[r2SCAN+rVV10] otherwise hydrogen-terminated Si(110) surface, band of the Si-Cl stretch of Cl bonded to Si (mixed with the motion of the slab's own bonds; 2 modes per cell) at the reacting site after the step SiH2Cl2(g) → SiH2Cl* + Cl* (at two bonded surface atoms (bare Si and bare Si)), in-plane cell area of 1.3 nm² (remark: the product may have lower forms): intensity-weighted ⟨ν̃_harm⟩ = 537 1/cm, harmonic frequency with H replaced by D = 530 1/cm